DFT results

Compound, System, Method, Remark, Result
missing oxygen atom in a low-density amorphous InGaZnO4 network of 5.24 g/cm³, sample-averaged, HSE06, a learned potential made the glass; not checked against measurements, long-range migration barrier from the deepest site (charge +2) 1.71 eV
amorphous-phase AlF3, "reaction Al(acac)2* + F* + Hacac(g) → Al(acac)3* + HF(g) at a top Al atom (originally bonded to 5 F), surface unit cell of 1.39 nm²", rev-vdW-DF2//r2SCAN+rVV10, not checked against measurements; a state may be metastable; crowded by its periodic images; one site of one small amorphous model, reaction energy of the ligand's uptake 0.84 eV
gaseous Sc(dmamp)3, dmamp: 1-dimethylamino-2-methyl-2-propoxo, PBE0-D3(BJ), -, dipole moment 2.34 D; HOMO energy -6.35 eV; calculated HOMO-LUMO gap 6.06 eV; zero-point energy 1579.6 kJ/mol; standard entropy at 298 K 791 J/(mol K); harmonic wavenumber of the strongest infrared band 2998 cm-1
C in-diffusion at Al/Rh-terminated RhAl(110), "1.3 C atoms per nm², from the lowest-energy adsorption site to the lowest-energy subsurface site at depth ≤ 2.15 Å", BEEF-vdW on rescaled rev-vdW-DF2 geometries, not checked against measurements; a lower route may have been missed, overall barrier (without zero-point energy) 1.07 eV